DFT results

DFT (r2SCAN) run on ScZrS (P4/nmm), Sb_Sc, 1-in-8 replacement finished: density of states within about 0.4 eV of the Fermi level = 0.624 states/eV per atom
r2SCAN+SOC run on Zr7As4 (P-1) finished: density of states within about 0.4 eV of the Fermi level = 0.629 states/eV per atom
GFN1-xTB (tight binding) run on TaMo3S4Se4, freestanding sheet finished: density of states within about 0.4 eV of the Fermi level = 0.587 states/eV per atom
r2SCAN+rVV10 run on La2PdNi4Sb3 (P-4m2), neutral Sb vacancy (5-fold site), 30-atom cell finished: density of states within about 0.4 eV of the Fermi level = 0.689 states/eV per atom
LAK run on CaRh2P2 (I4/mmm), As substituting for P, 10% As finished: density of states within about 0.4 eV of the Fermi level = 0.511 states/eV per atom
DFT (r2SCAN) run on La2Ir2Ni (C2/m), Co substituting for Ir, 1 in 12 finished: density of states within about 0.4 eV of the Fermi level = 0.625 states/eV per atom
hybrid DFT (HSE06) run on Ta2NbIn2S6 (C2), v_In⁰, simulation box of 33 atoms finished: density of states within about 0.4 eV of the Fermi level = 0.272 states/eV per atom
BEEF-vdW run on La2Rh4CuSn3 (P-4m2), Sn_i⁰, simulation box of 30 atoms finished: density of states within about 0.4 eV of the Fermi level = 0.587 states/eV per atom